When indium at the tin position in a sheet of BiSnSbTe4 (1-in-4 replacement) is calculated with revPBE (remark: doubtful), the net spin magnetization integrated over the cell is 0.074 μB and the largest local spin magnetic moment μ_spin is 0.017 μB.
We ran r2SCAN on lanthanum at the barium position in ScBaGeH in P-6m2, No. 187 (1-in-8 replacement) and found that its cell parameter a is 4.706 Å, its lattice parameter c is 4.682 Å, its average nearest-neighbor distance at the 3-coordinate dopant site is 2.549 Å and its relative change in volume per atom is -2.151 %.
When MgFeF4 in Cmmm is calculated with PET-OMat-S (machine-learned potential), the GH is 38.62 GPa and the Young's modulus (Voigt–Reuss–Hill average) is 101.6 GPa.
When GeSiO4 in Cmmm, No. 65 is calculated with PET-MAD-S 1.6 (machine-learned potential), the volume is 8.5 Å³ per atom.
We ran vdW-DF-cx on a 2D sheet of Ge2TeSe in Pmc2_1, No. 26 (thickness of 2 layers) (remark: doubtful: the cells may differ in a second way, such as a distortion that only some of them made, so their differences needn't come from the stated change) and found that its electron affinity is 3.72 eV.
When Si3GeO8 in C2, No. 5 is calculated with r2SCAN, the volume is 14.3 Å³ per atom.
When a neutral antimony vacancy in TlNaSb2Te4 in P-1, No. 2 (32-atom supercell, referenced to the pure elements) is calculated with PBEsol (remark: doubtful), the defect formation energy is 1.99 eV.
When the (010) surface of VGeSn in Fdd2, No. 43 (6.7 Å thick) is calculated with PBEsol (remark: doubtful), the work function φ is 4.32 eV.
When a neutral aluminum-on-silver antisite in Ag3Al in Pm-3m, No. 221 (cell size N_atoms = 32) is calculated with PBE+D3(BJ), the density of states N(E) averaged over approximately EF ± 0.4 eV is 0.308 states/eV per atom.
When InGaSSe in P63mc is calculated with MACE-MPA-0+D3(BJ) (machine-learned potential), the C44 is 10.38 GPa and the Poisson's ratio νH in the Hill approximation is 0.259.
When the (001) surface of rock-salt TlBr (10.2 Å thick) is calculated with PBE0@PBE, the valence band maximum below the vacuum level is 6.52 eV.
When cubic Mg2Si is calculated with HSE06@PBE, the calculated Eg (direct) is 2.603 eV. Experiment gives it a smallest direct gap of 2.27 eV (antifluorite, E0 transition at k = 0, tentative assignment, electroreflectance).